optB88-vdW run on AgFeRh4Al2 (P4/mmm, no. 123) (remark: doubtful: it includes the strain energy of another functional's geometry) finished: formation energy from the elements = -0.46 eV/atom
DFT-HSE06 run on Heusler ZrRu2Sn (remark: doubtful: it includes the strain energy of another functional's geometry) finished: formation energy from the elements = -0.87 eV/atom
DFT-HSE06 run on MoPt2Se3Te3 (P3m1, no. 156) (remark: doubtful: it includes the strain energy of another functional's geometry) finished: formation energy from the elements = -0.31 eV/atom
DFT-HSE06 run on CaBi2ZrO6 (P-6m2, no. 187) finished: formation energy from the elements = -2.03 eV/atom
DFT-HSE06 run on Cd2Ru3O8 (C2/m, no. 12) (remark: doubtful) finished: formation energy from the elements = -1.00 eV/atom
MACE-MPA-0 (machine-learned potential) run on CoPtPdSi3 (P4mm, no. 99) (remark: doubtful: it relaxed to a cell whose proportions differ from the given one's by over 8%) finished: formation energy from the elements = -0.30 eV/atom
DFT-PBEsol run on Ru2NiCu2Al5 (Cm, no. 8) finished: formation energy from the elements = -0.36 eV/atom
DFT-HSE06 run on BaBe2ZnB2O6F2 (P-3, no. 147) finished: formation energy from the elements = -2.86 eV/atom